Simulation summary

Crystal & System & Theory & Remark & Base-10 logarithm of the reactive sticking coefficient, 250 °C \\
\hline
bare WC(0001), ending in W & reaction MoOCl4 → MoOCl3* + Cl*, 0.88 nm² cell, gas at 10 Pa & transition-state theory on optB88-vdW//r2SCAN+rVV10 & r2SCAN+rVV10 missed its lab check on sticking probabilities; an upper limit; no saddle was found & 0.0 \\